First-principles data

CaSrSn2O6 (Fm-3m, cubic) by PW91 -> enthalpy of formation -2.23 eV per atom
sodium bismuth titanate (P4/mmm, tetragonal) by SevenNet-l3i5 (machine-learned potential) -> enthalpy of formation -2.38 eV per atom